Computed values

r2SCAN+rVV10 gives the (112) surface of CsIr2B2 (I4/mmm) (remark: perhaps lowered by a distortion) a surface energy γ of 0.39 J m-2. r2SCAN+rVV10 gives BaTh3RuS3 (No. 123) a ρ of 8.38 g/cm³, an atomization energy per atom of 6.29 eV atom⁻¹ and a density of states at the Fermi level of 0.58 per eV per atom. r2SCAN+rVV10 predicts that RbGa6Ge (P-3m1) has an E_f of -0.08 eV atom⁻¹. r2SCAN predicts that Al2Ge3O9 (No. 2) has a net spin moment of 0.00 Bohr magnetons per atom. r2SCAN+rVV10 gives Zn3Sb2As2O6F6 (Fmm2) a ρ of 5.11 g/cm³, a formation energy with respect to competing phases of 9 meV/atom and an atomization energy per atom of 4.02 eV atom⁻¹. r2SCAN predicts that Zr2Ni3Pd6Sn (No. 194) has a net spin moment of 0.00 Bohr magnetons per atom. HSE06 gives Ba4Ir6O19 (I23) a computed E_g^dir of 0.95 eV. r2SCAN gives Ag3CrGe12Te16 (No. 160) a bulk modulus of 35 GPa. RPBE gives the (010) facet of La7In3O2 (No. 65) (remark: on (010), next to La, at a higher saddle than the lowest, with the bond at 1.25 Å) a RPBE transition-state energy for N2 dissociation of 0.49 eV. r2SCAN predicts that α-Nb2C (No. 62) has a computed bandgap energy of 0.00 eV. Measurements on NbC0.5 (alloy, orthorhombic) find a band gap of 0 eV (a metal, no gap). DD-r2SCANH with spin-orbit coupling gives InAlO3 (No. 194) a DD-r²SCANH direct–fundamental gap difference E_g,dir − E_g of 0.32 eV. r2SCAN+U, scaled to measurement gives Ca3Ga2Hf2SiO12 (No. 142) a Mn²⁺ luminescence energy from r2SCAN+U of 1.98 eV.